Compound, Symmetry, Theory, Remark, Result, expt.
F₇Mn₂Mo, "C2, #5", r²SCAN+U, -, density ρ 4.07 g/cc; decomposition energy (negative if stable) 82 meV/atom, -
Ca₂CoH₈Mn, "Amm2, #38", DFT-PBEsol, -, density ρ 3.39 g/cc; electronic DOS g(EF) 0.22 per eV per atom, -
SrScCl5, P-1, DFT-r2SCAN, -, formation energy from the elements -2.59 eV atom⁻¹, -
Na₂Nb₃Tc₃Te₆, "Pm, #6", r²SCAN+rVV10, -, total magnetic moment per atom 0.00 μ_B/atom, -
H₈LaNi, "P6₃/mmc, #194", DFT-r2SCAN, -, density ρ 4.73 g/cc; cohesive energy (E_coh) 2.78 eV atom⁻¹; electronic DOS g(EF) 0.063 per eV per atom, -
CuTe₂Y, "P3̄m1, #164", DFT-r2SCAN, -, total magnetic moment per atom 0.00 μ_B/atom, -
Se, C2/c, DFT-PBE, -, density ρ 4.68 g/cc; decomposition energy (negative if stable) 127 meV/atom; cohesive energy (E_coh) 2.50 eV atom⁻¹; electronic DOS g(EF) 0.01 per eV per atom, "Se (P3121): cohesive energy = 227.2 kJ/mol (sublimation enthalpy at 298 K); Se (phase not stated): density = 4800 kg/m³, or 4.8 g/cm³ (at STP)"
CuF₆Na₄, "P1̄, #2", DFT-r2SCAN, the magnetic order is undecided, total magnetic moment per atom 0.09 μ_B/atom, -